HSE run on C (Fd-3m), Mg on C's site next to a vacancy of C, charge +1, spin 3/2, about C2h symmetry, nucleus: C with 4 C at 1.49 to 1.55 Å, 1.49 Å from the atom with the most spin, mean of 2 alike (remark: a state with opposed spins is lower; the ground state is unsure) finished: isotropic HFCC for ¹³C = -6.02 MHz, ¹³C anisotropic hyperfine parameter b (A∥ = a + 2b) = 0.56 MHz, atomic spin population (Voronoi partitioning) = -0.004 electrons, PAW-sphere s spin population of the atom = -0.003 electrons, integrated p spin density inside the atomic PAW sphere = -0.009 electrons
DD-PBE0 on HSE06 geometries run on 3C-SiC, Mn_Si, 3C polytype, charge +1, spin 1, about Td symmetry, nucleus: C with 3 Si at 1.91 Å and 1 Mn at 1.92 Å, 1.92 Å from the atom with the most spin, mean of 4 alike (remark: may be spin-contaminated) finished: isotropic HFCC for ¹³C = -21.8 MHz, ¹³C anisotropic hyperfine parameter b (A∥ = a + 2b) = -3.70 MHz, atomic spin population (Voronoi partitioning) = -0.109 electrons